Computed values

diffusion of the pair of substitutional Cl and a vacancy on N sites along the Σ7 (21-30) twin boundary in WC-type TaN / RPBE (remark: not checked against measurements; not relaxed in its magnetic state) / segregation energy from the same defect in bulk TaN (negative if bound) -4.94 eV